Simulation summary

1. DyTi2InGa3 (space group Fmm2): EV93 net moment 0.64 μB/atom
2. copper palladium oxide (CuPd4O8) (space group R3m): r2SCAN meta-GGA net moment 0.03 μB/atom
3. Cs2AgFeCl6 (space group Fm-3m), (110) surface, 14.3 Å film: AM05 (remark: not the ground state; doubtful: the smearing may have much effect on the result) net moment 0.50 μB/atom
4. silver cobalt nickel fluoride (AgCo2NiF8), slab model of the (010) surface, about 10 Å thick (on the ordered crystal's own axes), with H for the outermost F: HISS net moment 0.60 μB/atom
5. KNaGdTaO5 (space group P4/nmm): r2SCAN meta-GGA net moment 0.78 μB/atom
6. RhCo2Ni2Al5 intermetallic (space group P4/mmm): r2SCAN meta-GGA net moment 0.14 μB/atom
7. Mn3Au4 (space group I4/mmm), (110) surface, 9.3 Å film: GAM (remark: not the ground state) net moment 1.84 μB/atom
8. Pt3Ni intermetallic (space group R-3m), (11-20) facet, 5.4 Å film: HSE03 net moment 0.66 μB/atom
9. Mn2CuAs2O8 (space group P-1), (001) facet, 18.5 Å film: optB88-vdW net moment 0.69 μB/atom
10. RhNi3 intermetallic (space group Pm-3m), (111) facet, 8.2 Å film: GGA-PBEsol net moment 0.72 μB/atom
11. Ti3Co2Cu intermetallic (space group P-3m1), (10-10) facet, 10.9 Å film: GGA-PBEsol net moment 0.00 μB/atom
12. Co2PtSi2 (space group P4/mbm), (100) surface, 9.9 Å film: HSE06 hybrid DFT net moment 0.43 μB/atom
13. Ni7Li3Cu2 intermetallic (space group Pmm2): HSE06 hybrid DFT net moment 0.39 μB/atom
14. cesium nickel bromide (space group P63/mmc), (11-20) facet, 11.1 Å film: HISS net moment 0.40 μB/atom
15. NdAgSn intermetallic (space group P63mc), (11-20) facet, 4.7 Å film: GGA-PBEsol net moment 1.16 μB/atom
16. Fe2Co3 intermetallic (space group R-3m): GGA-PBEsol (remark: not the ground state) net moment 1.70 μB/atom
17. sodium lithium ruthenium oxide (Na3Li2RuO4) (space group C2): HSE06 hybrid DFT net moment 0.30 μB/atom
18. Ta2NiS4 (space group P-3m1), sheet, 2 layers: DFT-LDA net moment 0.00 μB/atom
19. L12 CoPt3, (111) facet, 8.8 Å film: r2SCAN meta-GGA (remark: doubtful) net moment 0.79 μB/atom
20. Co2AgAl intermetallic (space group P-6m2): HISS net moment 0.96 μB/atom
21. Ti2PtAl3 (space group P63/mmc): revTPSS net moment 0.22 μB/atom
22. TlNiGaF6 (space group P312), (11-20) surface, 7.8 Å film: HSE06 hybrid DFT net moment 0.22 μB/atom
23. hafnium vanadium tin sulfide (Hf2VSnS8) (space group P2/m), 2D sheet, 2 layers: vdW-DF-C09 net moment 0.08 μB/atom
24. Ir4CoAl5 intermetallic (space group P4/mmm), (110) facet, 6.3 Å film: HSE12s net moment 0.11 μB/atom
25. magnesium lanthanum vanadium oxide (MgLa2VO6) (space group R-3): r2SCAN meta-GGA net moment 0.10 μB/atom
26. tantalum titanium oxide (Ta2TiO6) (space group P42/mnm): HSE06 hybrid DFT net moment 0.22 μB/atom
27. Co2ZnAl3 intermetallic (space group P4/mmm), (110) facet, 4.0 Å film: GGA-PBEsol net moment 0.18 μB/atom
28. Cu4Ni2SiGeO10 (space group Cm): r2SCAN meta-GGA (remark: doubtful) net moment 0.44 μB/atom
29. layered perovskite potassium tetrafluoronickelate(II): r2SCAN meta-GGA (remark: not the ground state) net moment 0.29 μB/atom
30. Mo3MnGa2C2 (space group P3m1), (11-20) surface, 7.5 Å film: GGA-PBEsol net moment 0.30 μB/atom
31. rhodium silver fluoride (RhAg2F8) (space group C2/m), (100) facet, 14.5 Å film: HSE06 hybrid DFT (remark: doubtful: the cells may be in different spin or electronic states, so their differences needn't come from the stated change) net moment 0.17 μB/atom
32. Co2Se3, (0001) film, about 10 Å thick, with Cr for the outermost Co: HSE06 hybrid DFT net moment 0.31 μB/atom